r2SCAN+U+rVV10 gives FeRbSiO₄ (P2₁) a K0 of 40 GPa. r2SCAN+rVV10 gives ordered Hg₀.₇₅Zn₀.₂₅S (Pmn2₁) an E_f of -0.39 eV per atom. DFT-r2SCAN gives rutile niobium dioxide a width of the transparency window above the lowest plasmon of 0.72 eV, a width of the photon-energy range with indefinite permittivity of 1.36 eV, a C* (CIE L*C*h) of 4, a color coordinate L* of 65, a red–green coordinate a* of 0.00 and a b* of 4. DFT-PBEsol predicts that the (101) ZnB₂Se₄ surface (I4̄) (remark: may be polar) has an E_surf of 0.53 J m⁻².